DFT results

Compound; Symmetry; Case; Method; Remark; ΔEf [eV]
nitratine (NaNO3); R-3c; neutral N vacancy, 40-atom host supercell, chemical potentials taken from the elemental phases; DFT-PBEsol; -; 3.04
phenacite-type Ge3N4; -; neutral N vacancy (site 1 of 2), supercell of 28 atoms, under nitrogen-rich conditions; DFT-PBEsol; doubtful; 2.97
YNi2B2C; I4/mmm; neutral Ni vacancy, 30-atom host supercell, chemical potentials taken from the elemental phases; DFT-r2SCAN; doubtful: it includes the strain energy of another functional's geometry; 2.12
rock-salt CsCl; -; neutral Cs vacancy, supercell of 32 atoms, under cesium-rich conditions; RPBE; doubtful: it includes the strain energy of another functional's geometry; 4.82